Computed values

Q: What does B3LYP-D4/C-PCM give for the second transition state in the aqueous cleavage of the Si-N bond of Si(NHSiH3)2(NH2)-NH2 (a cluster model of silicon nitride) by H2PO4⁻ (3 further explicit waters, etchant at 1 mol/L, associative path; at this point: H transfer)?
A: The r(Si–N_leaving) is 2.062 Å and the magnitude of the unstable-mode frequency is 862 cm^-1.

Task: estimate the B3LYP-D4/C-PCM result for the first transition state in the aqueous cleavage of the Si-N bond of Si(NH2)2-NH in the ring Si(NH2)2NH(SiH2NH)3 (a cluster model of silicon nitride) by acid hydrolysis with H3O⁺ (3 further explicit waters, etchant at 1 mol/L, associative path; at this point: Si-O forms).
Answer: r(Si–N_leaving) 1.719 Å, magnitude of the unstable-mode frequency 80 cm^-1, d(Si–O) of the forming bond 2.293 Å and forming bond–leaving group bond angle 85 °

Q: What does B3LYP-D4/C-PCM give for TS4 of Si-N bond breaking in Si(NHSiH3)2(NH2)-NHSiH3 (SiN_x cluster model) by HF in water (3 further explicit waters, etchant at 1 mol/L, associative path; at this point: Si-N breaks)?
A: The r(Si–N_leaving) is 2.523 Å and the magnitude of the unstable-mode frequency is 110 cm^-1.

Task: estimate the B3LYP-D4/C-PCM result for the Si(NH2)2(OH)-N(SiH3)2 cluster model of silicon nitride at the fourth transition state of its aqueous Si-N bond cleavage by H2PO4⁻ (3 further explicit waters, etchant at 1 mol/L, associative path; at this point: Si-N breaks).
Answer: r(Si–N_leaving) 2.434 Å and magnitude of the unstable-mode frequency 135 cm^-1

Q: What does ωB97X-D3(BJ) give for the gas-phase product complex Hf(N(CH3)2)3(SiH3)·SiH3N(CH3)2 from the silylation Hf(N(CH3)2)4 + Si2H6 (singlet state)?
A: The Si-N bond distance (bond that forms during the reaction) is 1.77 Å and the Mayer bond index of the Si-N bond that the reaction creates is 0.89.

Task: estimate the B3LYP-D4/C-PCM result for the Si(NH2)2(OH)-N(SiH3)2 cluster model of silicon nitride at the fourth transition state of its aqueous Si-N bond cleavage by H2F3⁻ (3 further explicit waters, etchant at 1 mol/L, associative path; at this point: H transfer).
Answer: r(Si–N_leaving) 1.938 Å and magnitude of the unstable-mode frequency 433 cm^-1

Task: estimate the B3LYP-D4/C-PCM result for the fourth intermediate in the aqueous cleavage of the Si-N bond of Si(NH2)3-NHBH2 (a cluster model of SiBN) by water (helped by H3PO4) (3 further explicit waters, etchant at 1 mol/L, associative path; at this point: adduct).
Answer: r(Si–N_leaving) 1.834 Å

Q: What does B3LYP-D4/C-PCM give for the second TS in the neutral hydrolysis of the Si-N linkage of the SiF3-N(SiH3)2 silicon nitride cluster in water (1 further explicit water, in pure water, associative path; at this point: 2 H transfers)?
A: The r(Si–N_leaving) is 1.803 Å and the magnitude of the unstable-mode frequency is 315 cm^-1.